Computed values

1. amorphous InGaZnO4 of low density (5.24 g/cm³), O atom (bonded to 1 Ga and 3 Zn; 3.74 Å from the defect) at an O vacancy (charge +2; the missing O was bonded to 1 In, 1 Ga and 1 Zn; nearest metals In at 1.8 Å, Zn at 2.1 Å, Ga at 2.5 Å, Zn at 2.8 Å and Zn at 3.1 Å): HSE06 on r2SCAN geometries (remark: such values missed their lab check; a learned potential made the glass; includes a lasting rearrangement of the glass) ¹⁷O quadrupole coupling constant (C_Q) 1.75 MHz